CdBe2HgTe4 (I-4, #82) by DFT-PBEsol => harmonic mean of the directional hole effective masses 0.294 m₀, shear modulus (VRH average) 24.09 GPa, Young's modulus E in the Hill approximation 62.30 GPa, C11 74.09 GPa, C12 40.57 GPa, C13 39.07 GPa
Mg3SeS2 (Pm, #6) by DFT-PBEsol => harmonic mean of the directional hole effective masses 0.766 m₀, mixing energy relative to MgSe and MgS in the R3m structure 7.207 meV per atom
Cs6Ag3AuI2 (C2, #5) by DFT-PBEsol (remark: doubtful) => harmonic mean of the directional hole effective masses 0.963 m₀
HfSn3S5Se3 (Pm, #6), 2D slab, 2 layers thick by r²SCAN+rVV10+SOC => harmonic mean of the directional hole effective masses 0.334 m₀
In3AlSbP2As (Ima2, #46) by DFT (r2SCAN) => harmonic mean of the directional hole effective masses 0.124 m₀, mixing energy relative to In3AlP3As and In3AlSb3As in the Amm2 structure 38.83 meV per atom
Ca4MgTeS4 (Immm, #71) by DFT-PBEsol => harmonic mean of the directional hole effective masses 0.455 m₀, shear modulus (VRH average) 36.58 GPa, Young's modulus E in the Hill approximation 90.52 GPa, highest zone-center phonon frequency of the computed cell 298.1 cm^-1, Poisson's ratio (Voigt–Reuss–Hill average) 0.237, isotropic aggregate VP 5.790 km/s
Pb3ZnSTe3 (Amm2, #38) by GAM (remark: doubtful: it relaxed to a cell whose proportions differ from the given one's by over 8%) => harmonic mean of the directional hole effective masses 0.433 m₀
Sr4NiS6 (R-3c, #167) by hybrid DFT (HSE06) => harmonic mean of the directional hole effective masses 0.664 m₀
CsHgTlCl6 (P312, #149) by DFT (r2SCAN) (remark: doubtful) => harmonic mean of the directional hole effective masses 4.612 m₀
As2OS2 (P1, #1), 2D slab, 2 layers thick by DFT (LDA) (remark: doubtful) => harmonic mean of the directional hole effective masses 2.421 m₀
BiSb5Se9 (P31m) by r²SCAN+D3(BJ) => harmonic mean of the directional hole effective masses 0.347 m₀, mixing energy relative to Bi2Se3 and Sb2Se3 in the P-3m1 structure -0.535 meV per atom
CdPSe2S (C2/m, #12) by LDA+SOC (remark: doubtful) => harmonic mean of the directional hole effective masses 0.700 m₀
SnHgS2 (R-3m, #166) by DFT (r2SCAN) => harmonic mean of the directional hole effective masses 0.717 m₀
AgSCO3F3 (R-3, #148) by rev-vdW-DF2 => harmonic mean of the directional hole effective masses 2.557 m₀
W2MoS4Te2 (Cm, #8), 2D slab, 1L by r²SCAN+D3(BJ) => harmonic mean of the directional hole effective masses 3.548 m₀
GaSiO3 (P-31m, #162) by DFT (r2SCAN) => harmonic mean of the directional hole effective masses 0.604 m₀
In4AlP3As2 (I-4m2, #119) by r²SCAN+D3(BJ) => harmonic mean of the directional hole effective masses 0.173 m₀
silicon monoselenide (SiSe) (Cmc2_1, #36), 2D slab, 3 layers thick by r²SCAN+D3(BJ) => harmonic mean of the directional hole effective masses 1.141 m₀
NiV2F12 (P-1, #2), 2D slab, 2 layers thick by DFT (r2SCAN) (remark: doubtful) => harmonic mean of the directional hole effective masses 8.235 m₀
CoAsO4 (Imma, #74) by DFT (r2SCAN) (remark: doubtful) => harmonic mean of the directional hole effective masses 6.193 m₀
palmierite-type strontium orthovanadate by vdW-DF3-opt2 (remark: doubtful) => harmonic mean of the directional hole effective masses 2.179 m₀
stibnite antimony(III) sulfide (Pnma, #62), 2D slab, 1L by rev-vdW-DF2 => harmonic mean of the directional hole effective masses 1.440 m₀
lead titanium oxide (PbTiO3) (P2_1/m, #11) by DFT (LDA) => harmonic mean of the directional hole effective masses 1.165 m₀
Ba2CN2I2 (C2/m, #12) by DFT-PBEsol => harmonic mean of the directional hole effective masses 1.141 m₀, shear modulus (VRH average) 9.07 GPa, Young's modulus E in the Hill approximation 24.75 GPa, Poisson's ratio (Voigt–Reuss–Hill average) 0.364, isotropic aggregate VP 3.006 km/s
Sr3CaAl4O10 (P1, #1) by N12 (remark: doubtful) => harmonic mean of the directional hole effective masses 1.415 m₀
PbCd2ZnSe4 (Cm) by DFT (r2SCAN) => harmonic mean of the directional hole effective masses 0.476 m₀
CdAlSbS (R3m, #160) by DFT (r2SCAN) => harmonic mean of the directional hole effective masses 0.229 m₀
Hf2SSe3 (P21/m), sheet, 1 layer by DFT (LDA) => harmonic mean of the directional hole effective masses 0.174 m₀
strontium chromate(VI) (SrCrO4) (I4_1/a, #88) by DFT (r2SCAN) => harmonic mean of the directional hole effective masses 2.983 m₀
Mg2Nb2O7 (C2/m) by DFT-PBEsol => harmonic mean of the directional hole effective masses 1.539 m₀, shear modulus (VRH average) 33.16 GPa, Young's modulus E in the Hill approximation 90.19 GPa, Poisson's ratio (Voigt–Reuss–Hill average) 0.360, isotropic aggregate VP 6.248 km/s
MgCdS2 (Cm, #8) by DFT-PBEsol => harmonic mean of the directional hole effective masses 0.527 m₀, shear modulus (VRH average) 17.74 GPa, Young's modulus E in the Hill approximation 48.43 GPa, Poisson's ratio (Voigt–Reuss–Hill average) 0.365, isotropic aggregate VP 4.859 km/s, transverse sound velocity vt of the polycrystalline aggregate 2.241 km/s
Cd2Hg2Mg3Zn3Se10 (Pm) by DFT (r2SCAN) => harmonic mean of the directional hole effective masses 0.291 m₀, median optical transition energy 5.606 eV